First-principles data

Task: estimate the r²SCAN + SOC result for orthorhombic Ag2Cs2GeS4 [#70].
Answer: valence-band spin-splitting energy 0.00 meV, spin-splitting coefficient αVB 0.00 eV Å, magnitude of the conduction-band spin splitting 0.00 meV and spin-splitting parameter α of the conduction band 0.00 eV Å

Task: estimate the r²SCAN + SOC result for CdSb2 [Pna21].
Answer: valence-band spin-splitting energy 0.00 meV and magnitude of the conduction-band spin splitting 0.00 meV

Task: estimate the r²SCAN + SOC result for orthorhombic Al4SrSe7 [#31].
Answer: valence-band spin-splitting energy 25 meV and magnitude of the conduction-band spin splitting 0.00 meV

Task: estimate the r²SCAN + SOC result for LaSbS2Br2 [P21/c].
Answer: valence-band spin-splitting energy 0.00 meV, spin-splitting coefficient αVB 0.00 eV Å, magnitude of the conduction-band spin splitting 0.00 meV and spin-splitting parameter α of the conduction band 0.00 eV Å

Task: estimate the r²SCAN + SOC result for monoclinic RbAuI4O12 [#5].
Answer: valence-band spin-splitting energy 25 meV, magnitude of the conduction-band spin splitting 18 meV and spin-splitting parameter α of the conduction band 0.10 eV Å

Task: estimate the r²SCAN + SOC result for orthorhombic Bi2PdBa3 [#62].
Answer: valence-band spin-splitting energy 0.00 meV, spin-splitting coefficient αVB 0.00 eV Å, magnitude of the conduction-band spin splitting 0.00 meV and spin-splitting parameter α of the conduction band 0.00 eV Å

Q: What does r²SCAN + SOC give for C12H12N2S2 [P21]?
A: The valence-band spin-splitting energy is 0.00 meV and the magnitude of the conduction-band spin splitting is 0.00 meV.

Q: What does r²SCAN + SOC give for monoclinic Rb2SbB3O8 [#14]?
A: The valence-band spin-splitting energy is 0.00 meV, the spin-splitting coefficient αVB is 0.00 eV Å, the magnitude of the conduction-band spin splitting is 0.00 meV and the spin-splitting parameter α of the conduction band is 0.00 eV Å.

Task: estimate the r²SCAN + SOC result for monoclinic C16H6F4N4 [#14].
Answer: valence-band spin-splitting energy 0.00 meV, spin-splitting coefficient αVB 0.00 eV Å, magnitude of the conduction-band spin splitting 0.00 meV and spin-splitting parameter α of the conduction band 0.00 eV Å

Task: estimate the r²SCAN + SOC result for CaAg2MgF6 [P21/c].
Answer: valence-band spin-splitting energy 0.00 meV, spin-splitting coefficient αVB 0.00 eV Å, magnitude of the conduction-band spin splitting 0.00 meV and spin-splitting parameter α of the conduction band 0.00 eV Å

Task: estimate the r²SCAN + SOC result for monoclinic Be2CeBa2P4 [#12].
Answer: valence-band spin-splitting energy 0.00 meV, spin-splitting coefficient αVB 0.00 eV Å, magnitude of the conduction-band spin splitting 0.00 meV and spin-splitting parameter α of the conduction band 0.00 eV Å

Task: estimate the r²SCAN + SOC result for C7H3Cl2N [C2/m].
Answer: valence-band spin-splitting energy 0.00 meV, spin-splitting coefficient αVB 0.00 eV Å, magnitude of the conduction-band spin splitting 0.00 meV and spin-splitting parameter α of the conduction band 0.00 eV Å

Q: What does r²SCAN + SOC give for monoclinic ScSbO3 [#15]?
A: The valence-band spin-splitting energy is 0.00 meV, the spin-splitting coefficient αVB is 0.00 eV Å, the magnitude of the conduction-band spin splitting is 0.00 meV and the spin-splitting parameter α of the conduction band is 0.00 eV Å.

Q: What does r²SCAN + SOC give for tetragonal Au2SrBa4O8 [#139]?
A: The valence-band spin-splitting energy is 0.00 meV, the spin-splitting coefficient αVB is 0.00 eV Å, the magnitude of the conduction-band spin splitting is 0.00 meV and the spin-splitting parameter α of the conduction band is 0.00 eV Å.

Q: What does r²SCAN + SOC give for Li4CaB10O16(OH)4 [Pnc2]?
A: The valence-band spin-splitting energy is 0.00 meV and the magnitude of the conduction-band spin splitting is 0.00 meV.

Task: estimate the r²SCAN + SOC result for orthorhombic BeCs2GeSe4 [#70].
Answer: valence-band spin-splitting energy 0.00 meV, spin-splitting coefficient αVB 0.00 eV Å, magnitude of the conduction-band spin splitting 0.00 meV and spin-splitting parameter α of the conduction band 0.00 eV Å